Task: estimate the r2SCAN+D3(BJ)-ATM result for Al7Ga2InP10 in #6.
Answer: hole mass (harmonic mean over directions) 0.391 m_e

Q: What does PET-OMat-S (machine-learned potential) give for GePd2Si in #31?
A: The bulk modulus is 134 GPa.

Q: What does GGA-PBEsol give for aluminum substituting for germanium (Al(Ge)) (next to 4 Ge) in Ge3Sn in #115 (16.7% Al substitution)?
A: The density of states within about 0.4 eV of the Fermi level is 0.341 states/eV per atom.

Task: estimate the GGA-PBEsol result for chalcopyrite magnesium silicon nitride(110) in #122 (d_slab = 9.8 Å).
Answer: electron affinity 2.7 eV

Task: estimate the PBE+D3(BJ) result for an ultrathin sheet of rhombohedral diantimony triselenide in #166 (N = 2 layers).
Answer: cleavage energy 0.4 J/m²

Q: What does r²SCAN give for Se2TaTe2W in #156?
A: The density of states within about 0.4 eV of the Fermi level is 0.401 states/eV per atom.

Task: estimate the GGA-PBE result for the neutral niobium vacancy (V(Nb)) in A15 triniobium germanide in #223 (32-atom supercell).
Answer: mean outward shift of the defect site's first shell of neighbours 0.004 Å and largest shift of a host atom 0.198 Å

Q: What does PET-OMAD-S (machine-learned potential) give for silicon substituting for arsenic (Si(As)) (next to 6 Zr) in As2TiZr in #187 (on 1 of 16 sublattice sites)?
A: The substitution energy is 1.1 eV.

Q: What does HSEsol give for Ge2Se2SnTe(11-20) in #156 (d_slab = 6.2 Å)?
A: The calculated band gap is 1.0 eV.

Q: What does LDA give for Si2Sn(110) in #141 (d_slab = 5.2 Å)?
A: The density of states within about 0.2 eV of the Fermi level is 0.569 states/eV per atom.

Task: estimate the r²SCAN result for gallium substituting for zinc (Ga(Zn)) in Cd3S2Se2Zn in #156 (on 1 of 4 sublattice sites).
Answer: lattice constant a 4.179 Å, lattice constant c 13.70 Å, mean distance from the doped site to its 4 nearest neighbours 2.559 Å and change in volume per atom 1.110 %

Q: What does PET-OMAD-S (machine-learned potential) give for the neutral tin vacancy (V(Sn)) in PbSeSnTe in #160 (vs. pure elements, 28 atoms/cell)?
A: The defect formation energy is 0.9 eV.

Task: estimate the rev-vdW-DF2 result for an ultrathin sheet of HgPbTe2 in #156 (1-layer).
Answer: electron affinity 4.9 eV

Task: estimate the PET-OMat-S (machine-learned potential) result for a neutral O vacancy (site 2 of 3) in orthorhombic tridymite (SiO2) in C2221 (36-atom cell, Si-rich).
Answer: defect formation energy 0.6 eV

Task: estimate the PET-OMat-S (machine-learned potential) result for iron substituting for aluminum (Fe(Al)) (site 3 of 4) in Al4TaTi in #38 (on 1 of 24 sublattice sites).
Answer: substitution energy 0.2 eV

Task: estimate the r²SCAN result for RuSeTe(100) in #31 (d_slab = 9.8 Å).
Answer: calculated band gap 0.2 eV

Task: estimate the HSE06@PBE result for a sheet of MgBrI in P3m1 (1 layer).
Answer: calculated smallest direct gap 4.496 eV

Task: estimate the LDA result for the (010) surface of ZnTiMoO6 in Cm (3.7 Å film).
Answer: electron affinity 4.8 eV

Q: What does GGA-PBEsol give for Cu2HgZn(110) in #47 (d_slab = 6.4 Å)?
A: The calculated band gap is 0.0 eV.

Q: What does GGA-PBEsol give for neutral antisite selenium on the sulfur sublattice (Se(S)) (site 2 of 3) in a sheet of SSeSn (27-atom supercell)?
A: The height between the outermost atoms is 3.292 Å, the mean outward shift of the defect site's first shell of neighbours is 0.009 Å and the largest shift of a host atom is 0.023 Å.

Task: estimate the HSE06@PBE result for a neutral zinc interstitial (Zn(i)) in S2SeZn3 in #156 (36-atom supercell).
Answer: calculated widest gap near the Fermi level 1.389 eV and calculated gap between filled and empty levels 1.333 eV

Task: estimate the PET-OMat-S (machine-learned potential) result for Ni4InSb in P-6m2 (remark: without LO-TO splitting).
Answer: top optical phonon 247 cm⁻¹

Q: What does revPBE give for BaBiCd2Sb(11-20) in #156 (d_slab = 4.9 Å)?
A: The ionization potential is 3.8 eV.

Task: estimate the revTPSS result for In3P2As in Imm2.
Answer: mean electron mass 0.03 electron masses